Simulation summary

Task: estimate the r2SCAN+U result for wurtzite MnO (space group P63mc).
Answer: E_f -1.97 eV per atom
Measurements on MnO (cubic, Fm-3m) find a formation enthalpy of -385 kJ/mol, or -2 eV/atom (298 K).

Q: What does DFT-r2SCAN give for tetragonal CuMn₂O₄ (copper manganite) (space group I4₁/amd)?
A: The E_f is -1.71 eV per atom.

Task: estimate the DFT-r2SCAN result for orthorhombic MoMnP (space group Pnma).
Answer: E_f -0.50 eV per atom

Task: estimate the DFT-r2SCAN result for tetragonal CaYMn₂Si₂ (space group P4mm).
Answer: E_f -0.56 eV per atom

Q: What does DFT-r2SCAN give for CsFe2PTe (space group I4mm)?
A: The E_f is -0.47 eV per atom.

Task: estimate the DFT-r2SCAN result for tetragonal ZnTh(BO₃)₂ (space group P4̄n2).
Answer: E_f -2.85 eV per atom

Task: estimate the DFT-r2SCAN result for orthorhombic ordered MnAs₀.₅P₀.₅ (space group Pmma).
Answer: E_f -0.46 eV per atom

Q: What does DFT-PBE give for tetragonal Mn₂Co₁₃Be₃Si₂ (space group I4/mmm)?
A: The E_f is -0.21 eV per atom.